single-silanol-terminated (101) surface of α-cristobalite SiO$_{2}$ with a hydroxyl density of 4.9 nm⁻², etch step (*O)Si(CH3)3 + HCl(g) → *OH + SiCl(CH3)3(g) (HCl breaking the last Si-O back bond), 1.63 nm² cell / rev-vdW-DF2//r²SCAN+rVV10 (remark: r2SCAN+rVV10 missed its lab check on barriers) / intrinsic activation barrier (referenced to the adsorbed reactants): 1.08 eV / energy of the transition state with respect to the infinitely separated reactants: 0.85 eV / E(TS) − E(adsorbed products): 1.11 eV / overall energy barrier (largest increase from any state to a subsequent one, including desorption): 1.08 eV
clean GaN(0001)-2×2 with Ga adatoms, reaction H2O(g) → OH* + H* (dissociative adsorption; OH goes to the Ga rest atom and H to the Ga adatom) at an adatom and the nearest rest atom (bare Ga and bare Ga), 1.05 nm² cell / r²SCAN+rVV10 (remark: this method missed its lab check on barriers) / transition-state energy relative to the adsorbed state: 0.65 eV / E$_{TS}$ − E(separated reactants): -0.74 eV / reverse activation barrier E$_{a}$(rev): 1.01 eV